Crystal	Space group	Method	Result	expt.
Al2MgO4 spinel	-	PBEsol	Hill shear modulus 98.42 GPa; Young's modulus (Voigt–Reuss–Hill average) 252.2 GPa; c11 267.9 GPa; c12 154.1 GPa; c44 142.0 GPa; Hill-averaged Poisson ratio 0.281	shear modulus 108.3 GPa (spinel, 298 K), Young's modulus 238 GPa (spinel, ceramic, 298 K), C11 279 GPa (cubic, single crystal), C12 154 GPa (spinel, single crystal, 298 K, adiabatic), C44 156.5 GPa (spinel, single crystal), Poisson's ratio 0.268 (cubic, polycrystal, 293 K, isotropic average from single-crystal data)
tetragonal ScYK2Te8	P422	r2SCAN	Hill shear modulus 17.95 GPa; Young's modulus (Voigt–Reuss–Hill average) 44.85 GPa; KScTe4–KYTe4 mixing energy (P4/nbm endmembers as reference) 1.392 meV atom⁻¹; Hill-averaged Poisson ratio 0.249; longitudinal sound speed in the polycrystalline material 3.250 km s⁻¹; polycrystalline transverse sound velocity 1.877 km s⁻¹	-
orthorhombic ScSbO4	Cmmm	MACE-MPA-0 (machine-learned potential)	Hill shear modulus 84.12 GPa; Young's modulus (Voigt–Reuss–Hill average) 214.9 GPa; Hill-averaged Poisson ratio 0.278; longitudinal sound speed in the polycrystalline material 7.252 km s⁻¹; polycrystalline transverse sound velocity 4.024 km s⁻¹; θ_D from elastic constants 578.3 K	-
tetragonal Pd4Ca3Sr	P4/mmm	MACE-MPA-0 (machine-learned potential)	Hill shear modulus 20.37 GPa; Young's modulus (Voigt–Reuss–Hill average) 54.18 GPa; c11 82.09 GPa; c12 35.19 GPa; c13 41.86 GPa; c33 75.88 GPa	-
orthorhombic HfCa2O4	Pbam	MACE-MPA-0 (machine-learned potential)	Hill shear modulus 68.12 GPa; Young's modulus (Voigt–Reuss–Hill average) 173.8 GPa; Hill-averaged Poisson ratio 0.276; longitudinal sound speed in the polycrystalline material 6.219 km s⁻¹; polycrystalline transverse sound velocity 3.459 km s⁻¹; θ_D from elastic constants 482.3 K	-
trigonal FeMgRb2H6	P-3m1	PBEsol	Hill shear modulus 13.47 GPa; Young's modulus (Voigt–Reuss–Hill average) 33.47 GPa; c11 37.43 GPa; c12 13.12 GPa; c13 -1.72 GPa; c33 114.0 GPa	-
tetragonal Co2Ti3	P4/mmm	MEAM (force field)	Hill shear modulus 84.82 GPa; Young's modulus (Voigt–Reuss–Hill average) 215.0 GPa; c11 289.3 GPa; c12 66.26 GPa; c13 120.4 GPa; c33 198.9 GPa	-
monoclinic Ta2TiGe3Si3	C2	PET-OMAD-S (machine-learned potential)	Hill shear modulus 110.4 GPa; Young's modulus (Voigt–Reuss–Hill average) 267.8 GPa; Hill-averaged Poisson ratio 0.213	-
TaMn2Si	Fm-3m	SevenNet-0 (machine-learned potential)	Hill shear modulus 45.35 GPa; Young's modulus (Voigt–Reuss–Hill average) 127.5 GPa; c11 271.6 GPa; c12 204.3 GPa; c44 55.37 GPa; Hill-averaged Poisson ratio 0.406	-
orthorhombic NiB	Pnma	PET-OMat-S (machine-learned potential)	Hill shear modulus 105.4 GPa; Young's modulus (Voigt–Reuss–Hill average) 277.8 GPa; Hill-averaged Poisson ratio 0.318; longitudinal sound speed in the polycrystalline material 7.423 km s⁻¹; polycrystalline transverse sound velocity 3.833 km s⁻¹; θ_D from elastic constants 637.6 K	-
monoclinic GaAlCu4Au2Mg8	P2/m	PET-OMat-S (machine-learned potential)	Hill shear modulus 22.06 GPa; Young's modulus (Voigt–Reuss–Hill average) 59.51 GPa; maximum zone-centre vibrational frequency of the computational cell 297.4 1/cm; Hill-averaged Poisson ratio 0.349; longitudinal sound speed in the polycrystalline material 4.070 km s⁻¹; polycrystalline transverse sound velocity 1.960 km s⁻¹	-
cubic TiMnF6	Fm-3m	MACE-MPA-0 (machine-learned potential)	Hill shear modulus 26.46 GPa; Young's modulus (Voigt–Reuss–Hill average) 72.21 GPa; c11 174.8 GPa; c12 45.69 GPa; c44 13.10 GPa; Hill-averaged Poisson ratio 0.364	-
orthorhombic Pd3K2Te4	Fmmm	MACE-MPA-0 (machine-learned potential)	Hill shear modulus 4.61 GPa; Young's modulus (Voigt–Reuss–Hill average) 12.79 GPa; Hill-averaged Poisson ratio 0.386; longitudinal sound speed in the polycrystalline material 2.130 km s⁻¹; polycrystalline transverse sound velocity 0.918 km s⁻¹; θ_D from elastic constants 98.73 K	-
Cd2ZnHg5S6Se2	P1	MACE-MPA-0 (machine-learned potential)	Hill shear modulus 14.45 GPa; Young's modulus (Voigt–Reuss–Hill average) 39.24 GPa; maximum zone-centre vibrational frequency of the computational cell 264.2 1/cm; CdZn3S3Se–CdHg3S3Se mixing energy (Cm endmembers as reference) 8.410 meV atom⁻¹; Hill-averaged Poisson ratio 0.357; longitudinal sound speed in the polycrystalline material 3.199 km s⁻¹	-
ZrRhCuSi2	I-4m2	PET-MAD-S 1.6 (machine-learned potential)	Hill shear modulus 67.92 GPa; Young's modulus (Voigt–Reuss–Hill average) 180.1 GPa; c11 226.8 GPa; c12 140.5 GPa; c13 134.9 GPa; c33 280.1 GPa	-
orthorhombic Au5Lu2Y	Amm2	PET-OMAD-S (machine-learned potential)	Hill shear modulus 40.42 GPa; Young's modulus (Voigt–Reuss–Hill average) 107.2 GPa; maximum zone-centre vibrational frequency of the computational cell 170.7 1/cm; Hill-averaged Poisson ratio 0.326; longitudinal sound speed in the polycrystalline material 3.322 km s⁻¹; polycrystalline transverse sound velocity 1.689 km s⁻¹	-
monoclinic Al5AsP3Sb	Cm	MACE-MPA-0 (machine-learned potential)	Hill shear modulus 39.17 GPa; Young's modulus (Voigt–Reuss–Hill average) 101.7 GPa; maximum zone-centre vibrational frequency of the computational cell 428.6 1/cm; Al5As4Sb–Al5P4Sb mixing energy (Imm2 endmembers as reference) 2.318 meV atom⁻¹; Hill-averaged Poisson ratio 0.298; empirically estimated Vickers hardness 5.914 GPa	-
BaPdInSn2	I4mm	MACE-MPA-0 (machine-learned potential)	Hill shear modulus 19.73 GPa; Young's modulus (Voigt–Reuss–Hill average) 51.94 GPa; c11 72.87 GPa; c12 28.44 GPa; c13 38.11 GPa; c33 68.57 GPa	-
tetragonal Pt4Si	P4/nmm	PBEsol	Hill shear modulus 78.16 GPa; Young's modulus (Voigt–Reuss–Hill average) 212.4 GPa; c11 331.4 GPa; c12 233.1 GPa; c13 193.6 GPa; c33 354.1 GPa	-
monoclinic Au4Cd3MgBa3	Cm	SevenNet-0 (machine-learned potential)	Hill shear modulus 11.04 GPa; Young's modulus (Voigt–Reuss–Hill average) 30.16 GPa; maximum zone-centre vibrational frequency of the computational cell 191.5 1/cm; Ba3Mg4Au4–Ba3Cd4Au4 mixing energy (Immm endmembers as reference) -7.445 meV atom⁻¹; Hill-averaged Poisson ratio 0.367; longitudinal sound speed in the polycrystalline material 2.509 km s⁻¹	-
monoclinic Ni6PtPd3	Pm	EAM (force field)	Hill shear modulus 48.64 GPa; Young's modulus (Voigt–Reuss–Hill average) 133.2 GPa; maximum zone-centre vibrational frequency of the computational cell 273.4 1/cm; Pt2Ni3–Pd2Ni3 mixing energy (Pm endmembers as reference) 21.19 meV atom⁻¹; Hill-averaged Poisson ratio 0.369; longitudinal sound speed in the polycrystalline material 4.524 km s⁻¹	-
monoclinic KCs5H4F2	C2/m	HSE06	Hill shear modulus 8.42 GPa; Young's modulus (Voigt–Reuss–Hill average) 20.66 GPa; K3H2F–Cs3H2F mixing energy (Immm endmembers as reference) 11.57 meV atom⁻¹; Hill-averaged Poisson ratio 0.227; longitudinal sound speed in the polycrystalline material 2.604 km s⁻¹; polycrystalline transverse sound velocity 1.547 km s⁻¹	-
monoclinic InTlF3	C2/m	PET-MAD-S 1.6 (machine-learned potential)	Hill shear modulus 11.54 GPa; Young's modulus (Voigt–Reuss–Hill average) 30.60 GPa; Hill-averaged Poisson ratio 0.326; longitudinal sound speed in the polycrystalline material 2.570 km s⁻¹; polycrystalline transverse sound velocity 1.305 km s⁻¹; θ_D from elastic constants 164.8 K	-
Mg2Al3GaO8	R-3m	SG4	Hill shear modulus 93.03 GPa; Young's modulus (Voigt–Reuss–Hill average) 239.6 GPa; maximum zone-centre vibrational frequency of the computational cell 727.1 1/cm; MgAl2O4–MgGa2O4 mixing energy (Fd-3m endmembers as reference) 5.416 meV atom⁻¹; Hill-averaged Poisson ratio 0.288; longitudinal sound speed in the polycrystalline material 8.841 km s⁻¹	-